r²SCAN run on amorphous In-Ga oxide (In:Ga = 3:1), In atom (bonded to 5 O; to 6 O without the defect; 2.30 Å from the defect) at an O vacancy (charge +2; the missing O was bonded to 4 In; nearest metals In at 2.3 Å, In at 2.3 Å, In at 2.5 Å, In at 3.0 Å and In at 3.2 Å) (remark: such values missed their lab check, which had only other elements; a learned potential made the glass; includes a lasting rearrangement of the glass) finished: quadrupole coupling C_Q of ¹¹⁵In = -106 MHz, field-gradient asymmetry η = 0.87